[r²SCAN+rVV10] initially bare Ir(100), after adsorbing 3.4 S per nm², 1.18 nm² cell (remark: from a provisional projection): mean S-Ir ICOHP (added S bonded to 4 Ir) = -2.72 eV, mean S-Ir bond order ICOBI (added S bonded to 4 Ir) = 0.42